DFT results

crystal	space group	theory	reflectance (450 nm) [%]	reflectance (550 nm) [%]	reflectance (633 nm) [%]	reflectance (650 nm) [%]
Sn6Nb6La	P6/mmm	r2SCAN	47	47	51	51